delafossite CuInO2 by MACE-MPA-0 (machine-learned potential) → enthalpy of formation -1.28 eV atom⁻¹
rhombohedral cadmium chloride CdCl2 (R-3m, No. 166), sheet, layer count 1 by HSE06@PBE → IP 8.96 eV
2H-NbS2 (P63/mmc, No. 194), sheet, 4L by r2SCAN+D3(BJ) → ⟨dNN⟩ 2.473 angstrom, geometric thickness (center to center of the outermost atoms) 21.45 angstrom, mean spacing of neighbouring layers 6.114 angstrom
Pb4S3Se (R-3m), (10-10) surface, 6.2 Å film by LDA → IP 4.95 eV
trigonal Ta4Pt4S11ClSe4 (P3m1, No. 156) by PBE+D3(BJ) → length of lattice vector a 6.953 angstrom, c lattice constant 11.04 angstrom
cubic lithium manganese chloride Li6MnCl8 (Fm-3m, No. 225) by GGA-PBE → ρ_calc 2.263 g cm⁻³, ⟨dNN⟩ 2.561 angstrom, length of lattice vector a 10.37 angstrom, mean bond length at the Li site for 6-fold coordination 2.594 angstrom
GaAlP2 (R3m), neutral P vacancy (next to 1 Al and 3 Ga), 32-atom cell by HSE (remark: doubtful) → total spin magnetic moment of the cell 0.250 μ_B, largest on-site spin moment 0.031 μ_B
Mg4Se3Te (Cm), (010) surface, 4.3 Å film by HSE06+D3(BJ) → IP 6.79 eV
Ta3Nb3Fe7 (R3m) by r²SCAN (remark: doubtful) → cell volume per atom 14.4 A^3/atom
trigonal Ga2AlAs2Sb (P3m1, No. 156), silicon incorporated on the arsenic sublattice (SiAs) (next to 3 Al and 1 Ga), 1-in-8 replacement by revPBE (remark: doubtful: it includes the strain energy of another functional's geometry) → energy of substitution 1.36 eV
Zn2Cd2SSeTe2 (Pm) by GGA-PBEsol → formation energy referenced to the R3m phases of Cd4SSeTe2 and Zn4SSeTe2 11.50 meV per atom
orthorhombic Co-Cu-Al compound CoCuAl2 (Cmme, No. 67), (110) face, d_slab = 4.2 Å by GGA-PBE → WF 4.59 eV
orthorhombic ordered In0.5Ga0.5P (Pmn21, No. 31), (100) face, d_slab = 4.0 Å by GGA-PBEsol → E_surf 0.61 J/m^2
tetragonal Ba2SrPbSn4O12 (I4/mmm, No. 139) by SevenNet-l3i5 (machine-learned potential) → enthalpy of formation -1.97 eV atom⁻¹
low quartz (SiO2), (0001) face, d_slab = 7.3 Å by GGA-PBEsol → E_surf 2.37 J/m^2 [observed: SiO2 (quartz, P3121): mean surface energy 0.78 J/m² (powder)]
VW2 (Fmmm), (001) surface, 6.5 Å film by PET-OMAD-S (machine-learned potential) → E_surf 3.33 J/m^2